DFT results

Ca3Ti2O7(100) [Cmc2_1]/ZrGeTe4(010) [Cmc2_1] interface by r2SCAN+rVV10 -> separation work 0.304 J/m2, minimum atom–atom distance between film and substrate 2.66 Å, interface dipole Δ -0.949 eV
Pm-3m NiAl(110) on R3c Ag3AsSe3(11-20) by r2SCAN+rVV10 (remark: this method failed a lab check: work of separation) -> separation work 1.42 J/m2
W5Si3(100) [I4/mcm]/LaSe(100) [Fm-3m] interface by r2SCAN+rVV10 -> separation work 2.08 J/m2, minimum atom–atom distance between film and substrate 2.60 Å, work function difference (W5Si3 minus LaSe) 2.16 eV
B13C2(01-12) [R-3m]/MgAu(110) [Pm-3m] interface by r2SCAN+rVV10 -> separation work 2.77 J/m2, minimum atom–atom distance between film and substrate 2.14 Å, work function difference (B13C2 minus MgAu) 1.24 eV
Mo2N(001) [I4_1/amd]/Ta4N5(001) [I4/m] interface by r2SCAN+rVV10 -> separation work 4.31 J/m2, minimum atom–atom distance between film and substrate 2.09 Å, work function difference (Mo2N minus Ta4N5) 0.846 eV
YCuO2(11-22) [P6_3/mmc]/InAs(100) [F-43m] interface by r2SCAN+rVV10 -> separation work 0.947 J/m2, minimum atom–atom distance between film and substrate 2.15 Å, interface dipole Δ -0.766 eV
GaAs(110) [F-43m]/SrTiO3(110) [Pm-3m] interface by r2SCAN+rVV10 -> separation work 1.17 J/m2, minimum atom–atom distance between film and substrate 1.96 Å, interface dipole Δ 1.12 eV
Ta2Se(001) [P4/nmm]/La2O2Te(101) [I4/mmm] interface by r2SCAN+rVV10 (remark: this method failed a lab check: work of separation) -> separation work 0.501 J/m2
Ag(110) [Fm-3m]/RuAl(110) [Pm-3m] interface by r2SCAN+rVV10 -> separation work 2.73 J/m2, minimum atom–atom distance between film and substrate 2.64 Å, work function difference (Ag minus RuAl) -0.684 eV
SrTiO3(100) [Pm-3m]/Rb2Se3(010) [Cmc2_1] interface by r2SCAN+rVV10 -> separation work 0.762 J/m2, minimum atom–atom distance between film and substrate 2.73 Å, interface dipole Δ 1.76 eV
SrZnF4(001) [I4_1/a]/Sr2TiO4(001) [I4/mmm] interface by r2SCAN+rVV10 -> separation work 1.22 J/m2, minimum atom–atom distance between film and substrate 1.99 Å, interface dipole Δ 2.11 eV
Ti5Al2C3(0001) [R-3m]/TiSi2(001) [Fddd] interface by r2SCAN+rVV10 -> separation work 4.15 J/m2, minimum atom–atom distance between film and substrate 2.51 Å, work function difference (Ti5Al2C3 minus TiSi2) 1.01 eV